Simulation summary

| Crystal | Symmetry | System | experimental value | Method | Bulk elastic modulus [GPa] |
|---|---|---|---|---|---|
| rutile GeO2 | P42/mnm | - | bulk modulus 258 GPa (argutite, isothermal) | rigid-ion Morse (force field) | 281 |
| ordered MgS0.6Se0.4 | R3m | - | - | PET-MAD-S 1.6 (machine-learned potential) | 53 |
| MgSiO3 | Cm | - | MgSiO3 (bridgmanite, Pnma): bulk modulus 246.4 GPa (adiabatic) | MACE-MPA-0 (machine-learned potential) | 81 |
| Y2PN | P4/mmm | - | - | DFT-PBE | 105 |
| Ni | Fm-3m | started as fcc | bulk modulus 188 GPa (fcc, 0 K) | DFT-r2SCAN | 226 |
| AlSc4Y3N8 | Pm | - | - | PET-OMat-S (machine-learned potential) | 163 |
| Bi3Al2In | P3m1 | with the lattice vectors of InAl2Sb3 | - | DFT-PBEsol | 60 |
| PbRb2O2 | P212121 | - | - | DFT-PBEsol | 19 |
| ordered In1.5Al0.5AsBi | Cm | - | - | PET-OMat-S (machine-learned potential) | 40 |
| ordered In0.8Al0.2As | Cm | - | - | PET-OMAD-S (machine-learned potential) | 55 |
| Sc3InO6 | R3 | - | - | MACE-MPA-0 (machine-learned potential) | 164 |
| GaNaSe2 | I-42d | - | - | PET-OMat-S (machine-learned potential) | 27 |